orthorhombic Ba4FeIr2O10 (space group Cmc21) by r2SCAN+U -> states at the Fermi level per eV per atom of its element (Ba 5d) 0.037, states at the Fermi level per eV per atom of its element (Fe 3d) 0.044, states at the Fermi level per eV per atom of its element (Ir 5d) 0.87, states at the Fermi level per eV per atom of its element (O 2p) 0.18
RbSbF5 (space group P1) by DFT-r2SCAN -> electrons per atom (filled shells, Rb 4p) 6.0, band centre from the valence band top (filled shells, Rb 4p) -8.21 eV, electrons per atom (filled shells, Sb 5s) 1.1, band centre from the valence band top (filled shells, Sb 5s) -6.32 eV, electrons per atom (filled shells, Sb 5p) 1.0, band centre from the valence band top (filled shells, Sb 5p) -4.35 eV